cubic double perovskite barium magnesium tungstate(100) slab, MgWO4-terminated, with O beneath, from the bulk band edges; HSE06; valence band maximum below the vacuum level: 7.31 eV
C14H16CdN2O6S(100) slab in #15, terminated by 2 H, with C2H, H and H beneath, from the bulk band edges; HSE06; valence band maximum below the vacuum level: 5.64 eV
CdI2-type silicon disulfide(0001) slab, S-terminated, with Si beneath, from the bulk band edges; HSE06; valence band maximum below the vacuum level: 7.03 eV
Ba3Ta2VO9 in P-3m1, (01-11) surface, ending in Ta2VO6 over Ba3O3, from the bulk band edges; HSE06 (remark: The ionisation energy lies outside the usual range, so it may be wrong); valence band maximum below the vacuum level: 4.04 eV
TlNdTe2(0001) slab in #166, terminated by a half-occupied layer of Tl, with Te beneath, from the bulk band edges; r2SCAN+rVV10 (remark: 4f levels left out); valence band maximum below the vacuum level: 3.59 eV
Pb2PdBr6(100) slab in #14, Br-terminated, with Pb beneath, from the bulk band edges; r2SCAN+rVV10; valence band maximum below the vacuum level: 6.64 eV
Ag3PSe4(010) slab in #31, terminated by 2 Se, with 2 Ag beneath, from the bulk band edges; HSE06; valence band maximum below the vacuum level: 5.76 eV
Cs2Li2GeO4(001) slab in #2, Cs-terminated, with O beneath, from the bulk band edges; HSE06; valence band maximum below the vacuum level: 3.92 eV